Compound, Space group, Case, Method, Remark, Result
clean α-Al2O3(0001) slab, -, "surface Al atom (bonded to 3 O, and to Cl of the adsorbate; 0.4 Å above the adsorbate-free surface's top heavy atom) beside reacted WOCl4 (split into Cl2OW (on Al and O) and 2 × Cl (on Al)), adsorption density 0.73 nm⁻²", HSE06 ΔSCF on r²SCAN+rVV10 geometries, "its lab check passed, but had no case like this; its calibration, in a metal, may not carry over; other products may be lower", "core-level Al 2p3/2 binding energy (from the vacuum level of the adsorbate-free surface, calibrated to one measured line) 79.03 eV"
rutile SnO2, P42/mnm, "In on Sn's site next to interstitial H, charge +1, spin 1/2, about C1 symmetry, nucleus: Sn with 6 O at 2.04 to 2.09 Å, 4.78 Å from the atom with the most spin", PBEsol on HSE06 geometries, the isotropic part lacks core polarization, isotropic ¹¹⁹Sn hyperfine coupling a 28.5 MHz; axial ¹¹⁹Sn hyperfine coupling b (A∥ = a + 2b) -0.25 MHz